HSE06 gives Mg4CdO5 (C2/m) a theoretical minimum direct band gap of 4.88 eV.
r2SCAN predicts that ZnTe:P (N_P = 10^18 cm⁻³, T_growth = 900 °C, anion share = 0) has a log₁₀(p/cm⁻³) of 17.90, a base-10 logarithm of the compensating charge per cubic centimeter of 13.03 and a chemical potential excess over saturation of -1.08 eV.
PBEsol gives Si: silicon with 1 C, 1 N and 2 H added, and 1 Si removed, in charge state −1, structure b31385 a total energy change from the initial state of -0.08 eV.
r2SCAN predicts that BaMgSiO4 (P63) has a calculated density of 3.98 g/cm3, an energy relative to the most stable decomposition products of 26 meV per atom and a cohesive energy per atom of 5.98 eV per atom.
HSE06 predicts that cubic Ba2TaSbO6 (Fm-3m) has a theoretical minimum direct band gap of 2.81 eV.
r2SCAN gives thiospinel CuPt2S4(100) surface a specific surface energy of 0.57 J m⁻².
band alignment in G0W0 (on r2SCAN's bands) predicts that 12R-PbI2(0001) surface has a G₀W₀ ionization energy (IE) of the lowest-energy facet of 7.34 eV and a depth of the G0W0 quasiparticle conduction band edge below the vacuum level of 3.81 eV.
r2SCAN+rVV10 predicts that tetragonal CdAu2I4 (I4_1/a) has a formation enthalpy of -0.28 eV per atom.